Simulation summary

compound; case; functional; remark; adsorption energy E_ads (negative = exothermic) [eV]
MeOH adsorbed on 4H-SiC(0001), with one H on each top Si atom; molecularly adsorbed at 1.02 per nm²; HSE06-D3//r²SCAN+rVV10; not checked against measurements; -0.20